First-principles data

formula  system  theory  remark  quadrupole coupling C_Q of ¹⁷O [MHz]
amorphous mixed oxide of indium, gallium and zinc in the atomic proportions 2:1:3  O atom (bonded to 1 In and 3 Zn; 3.87 Å from the defect) at interstitial H (charge -1; as a hydroxyl; nearest metals Zn at 2.2 Å, In at 2.4 Å, In at 2.6 Å, Zn at 2.7 Å and Zn at 2.8 Å)  HSE06 on r2SCAN geometries  such values missed their lab check; a learned potential made the glass; it may ionize in a larger cell; metals trap two of the electrons, and in HSE06 such forms are almost never as stable as charge +1; the sign means little, as η is near 1  1.75